First-principles data

1. NaAg<sub>2</sub>AlF<sub>6</sub> in Fm-3m: r2SCAN G-modulus 28.7 GPa, modulus of elasticity in tension 76 GPa
2. KNaThF<sub>6</sub> in P-3: r2SCAN G-modulus 19.7 GPa, modulus of elasticity in tension 52 GPa
3. Ta4V3W6Al3 in Pmm2: r2SCAN G-modulus 109 GPa, modulus of elasticity in tension 282 GPa
4. Lu<sub>2</sub>CoIrO<sub>6</sub> in P2<sub>1</sub>/c: r²SCAN+U G-modulus 56 GPa, modulus of elasticity in tension 151 GPa
5. CsBeVO4 in P-3m1: r²SCAN+rVV10 G-modulus 30 GPa, modulus of elasticity in tension 75 GPa
6. diniobium nitride in Pnnm, no spin: r2SCAN G-modulus 130 GPa, modulus of elasticity in tension 334 GPa
7. GdBN2 in R-3m: PBE G-modulus 35 GPa, modulus of elasticity in tension 96 GPa
8. Lu3Ni2CuGa3 in P-62m, no spin: r2SCAN G-modulus 38 GPa, modulus of elasticity in tension 102 GPa
9. SrCoZnIn<sub>4</sub> in P4/mmm: r2SCAN G-modulus 32.2 GPa, modulus of elasticity in tension 79 GPa
10. rock-salt RbBr in Fm-3m: r²SCAN+rVV10 G-modulus 7 GPa, modulus of elasticity in tension 19 GPa; vs experiment: shear modulus = 6.5 GPa (polycrystal, 298 K), Young's modulus = 17 GPa (polycrystal, 298 K)
11. K2VO2(AsO4) in C2: r2SCAN G-modulus 13 GPa, modulus of elasticity in tension 36 GPa
12. galena (PbS) in Fm-3m: r²SCAN+rVV10 G-modulus 33 GPa, modulus of elasticity in tension 84 GPa; vs experiment: shear modulus = 32.6 GPa (galena), Young's modulus = 70.2 GPa (rock salt, ultrasonic sound velocity)
13. ThPtIn in Pnma: r2SCAN G-modulus 30 GPa, modulus of elasticity in tension 83 GPa
14. LaCuAl<sub>3</sub> in I4mm: PBE G-modulus 52 GPa, modulus of elasticity in tension 129 GPa
15. Sr<sub>2</sub>Ni<sub>3</sub>CuP<sub>4</sub> in P-4m2, no spin: r2SCAN G-modulus 42 GPa, modulus of elasticity in tension 106 GPa
16. Ba2ZnWO6 in Fm-3m: r2SCAN G-modulus 62 GPa, modulus of elasticity in tension 162 GPa